DFT results

ordered W0.5Mo0.5O3 (P4/n, tetragonal)
functional: DFT (PBE)
length of lattice vector a: 5.280 Å
cell parameter along the c axis: 8.154 Å
density: 5.491 g/cm³
mean distance to the closest neighbouring atom: 1.821 Å